DFT results

crystal & space group & system & functional & remark & result \\
\hline
Ga$_7$InAs$_2$Sb$_6$ & P1, no. 1 & - & DFT (PBEsol) & - & lattice constant a 4.282 Å; lattice constant b 7.408 Å; lattice constant c 14.82 Å \\
ZnMg$_3$Ca(010) surface & P2$_1$/m, no. 11 & 4.3 Å thick film & r2SCAN meta-GGA & doubtful & density of states within about 0.2 eV of the Fermi level 0.690 states/eV per atom \\
V$_2$ZrCaO$_8$ & I$\bar{4}$m2, no. 119 & - & HSE06 hybrid DFT & - & calculated widest gap near the Fermi level 4.067 eV; calculated gap between filled and empty levels 4.067 eV \\
ZnGaBi & F-43m & - & SevenNet-0 (machine-learned potential) & without LO-TO splitting & highest zone-center phonon frequency 111 cm⁻¹ \\
Ni$_2$TiSi$_3$ & I4/mmm, no. 139 & Ni-site Cu (5-fold site), on 1 of 16 sublattice sites & r2SCAN meta-GGA & - & substitution energy 1.54 eV \\
AlMn$_2$Ti & Fm$\bar{3}$m, no. 225 & - & DFT (PBEsol) & - & lattice constant a 5.878 Å; density 6.041 g/cm³; mean distance to the nearest neighbour 2.545 Å; mean distance from Ti to its 8 nearest neighbours 2.545 Å \\
W4Mo3 & C2/m & (001) surface, 5.2 Å film & DFT (PBEsol) & - & density of states within about 0.2 eV of the Fermi level 1.154 states/eV per atom \\
Hf$_2$TiCr$_2$N$_5$ & R$\bar{3}$m, no. 166 & neutral Cr-on-Ti antisite defect, 40-atom supercell & r2SCAN+rVV10 & doubtful & net spin moment of the cell 22.05 μB \\
Pt$_2$CoIrLa$_6$ & R3, no. 146 & La-site Y (site 2 of 2), on 1 of 24 sublattice sites & AM05 & - & density of states within about 0.4 eV of the Fermi level 0.774 states/eV per atom \\
VCo & - & thin film exposing the (110) face, around 10 angstroms thick, outermost cobalt swapped out for copper & DFT (PBEsol) & - & density of states within about 0.2 eV of the Fermi level 1.554 states/eV per atom; spin polarisation near the Fermi level 4.06 %; largest spin moment on one atom 0.841 μB \\
BaLi$_2$SiSSe$_3$ & Cm, no. 8 & S-site Cl, on 1 of 8 sublattice sites & DFT (PBEsol) & - & net spin moment of the cell 1 μB; largest spin moment on one atom 0.277 μB \\
Ga$_2$Zn$_2$CaBa & P$\bar{3}$m1, no. 164 & neutral Zn vacancy defect, 24-atom supercell & HSE06 hybrid DFT & - & density of states within about 0.4 eV of the Fermi level 0.429 states/eV per atom \\